Simulation summary

Experiment gives Cu2HgS4Sn (I-42m) a = 5.566 Å (tetragonal) and a density of 5.56 g/cm³ (tetragonal, directly measured, not X-ray).
Q: What does DFT (PBEsol) give for Cu2HgS4Sn in No. 121?
A: The length of lattice vector a is 5.540 angstrom, the c is 10.89 angstrom, the volumetric mass density is 5.711 g cm⁻³ and the mean nearest-neighbor separation is 2.336 angstrom.

Task: estimate the MACE-MPA-0+D3(BJ) (machine-learned potential) result for AlAsO4 in No. 82 (+1.6% biaxial strain parallel to (001)).
Answer: elastic strain energy 0.809 meV per atom and ⟨σ∥⟩ (tension positive) 0.496 GPa